Calculated properties

| crystal | system | functional | remark | vertical charge transition level above the Al0.25Ga0.75N VBM (charge +1 → 0) [eV] | E_rel (q: +1 → 0, after the vertical transition) [eV] | vertical charge transition level above the Al0.25Ga0.75N VBM (charge 0 → +1) [eV] | E_rel (q: 0 → +1, after the vertical transition) [eV] | mass-weighted displacement ΔQ between charge states +1 and 0 [amu^½ Å] |
|---|---|---|---|---|---|---|---|---|
| an Al vacancy near the interface of Al2O3 on Al0.25Ga0.75N(0001) | 3.4 Å into the Al0.25Ga0.75N from interface 1, the Ga face, (0001), of Al0.25Ga0.75N against Al2O3, at a site bonded to 4 N | HSE06 hybrid DFT | one site in one model; a broken-symmetry spin state; this method missed its lab check | 1.31 | 0.47 | 0.23 | 0.62 | 1.7 |